DFT results

compound & space group & system & theory & result & observed \\
\hline
HoPtCuSi2 & P4/nmm & - & PBEsol & mean atomic volume 16.1 Å³/atom & - \\
Pb$_2$Pt & Fm-3m & - & r²SCAN & net magnetization 0.00 μB per atom & - \\
BaO$_3$Pa & Pm-3m & - & r²SCAN & B$_0$ 125 GPa & - \\
BP containing 10^18.2 Be atoms/cm³, grown at 1100 °C and anion richness 1 (0 = anion-poor, 1 = anion-rich) & - & - & VASP (PBEsol with hybrid band edges) & log₁₀(p/cm⁻³) 17.96; acceptor energy level 0.0792 eV; log10 of the compensating charge density in cm⁻³ 15.81; chemical-potential supersaturation -0.0426 eV & - \\
Al$_6$Cu$_4$ScSi$_2$ & Immm & - & r²SCAN & net magnetization 0.00 μB per atom & - \\
La$_3$Si$_2$ & P4/mbm & - & PBE & density ρ 5.62 g/cm³; energy relative to competing phases 1 meV atom⁻¹; cohesive energy E$_c$ 5.00 eV atom⁻¹; total DOS at the Fermi energy 1.27 per eV per atom & density 5.633 g/cm³ (X-ray) \\
ordered Hf$_{0.5}$Ti$_{0.5}$N(010) surface & Pmmn & - & RPBE & RPBE ΔE$_{ads}$(*H) -0.15 eV & - \\
Al$_2$BaN$_4$Th & P2$_1$ & - & r2SCAN+rVV10 & formation energy from the elements -1.45 eV atom⁻¹ & - \\
Ca3(BO3)2 & R-3c & neutral Ca vacancy & r²SCAN & total magnetic moment change ΔM upon vacancy formation 1.9 μ_B & - \\
Br$_6$Cd$_2$Pb & R-3m & - & r2SCAN+rVV10 & density ρ 5.49 g/cm³; energy relative to competing phases 31 meV atom⁻¹; cohesive energy E$_c$ 2.63 eV atom⁻¹ & - \\
NdNiSb & P6$_3$/mmc & - & r²SCAN & mean atomic volume 22.7 Å³/atom & - \\
B2 ClCs & - & ion: Cl, by: vacancy & the learned potential PET-MAD (on structures that it relaxed and DFT didn't) & vacancy-mediated Cl migration barrier (MLIP) 0.55 eV; MLIP migration energy for three-dimensional vacancy-mediated Cl diffusion 0.55 eV & - \\
CuI containing 10^19.25 Se atoms/cm³, grown at 350 °C and anion richness 0.69 (0 = anion-poor, 1 = anion-rich) & - & - & VASP (PBEsol with hybrid band edges) & log₁₀(p/cm⁻³) 18.94; log10 of the compensating charge density in cm⁻³ 19.01; common logarithm of the solubility per cubic centimeter 17.27; chemical-potential supersaturation 0.128 eV & - \\
ruthenium (0001) with an overlayer of osmium (strain −1%, temperature 50 °C, pressure 5 Pa) & - & - & RPBE & energy of the most favorable exchange with the second layer -0.10 eV; O + H barrier height 1.63 eV; barrier for the reaction of OH with atomic hydrogen 0.71 eV & - \\
Co$_2$NbNi & Ama2 & - & r²SCAN & mean atomic volume 12.1 Å³/atom & - \\
O$_3$Sr$_2$ & C2/m & - & r2SCAN+rVV10 & net magnetization 0.00 μB per atom & - \\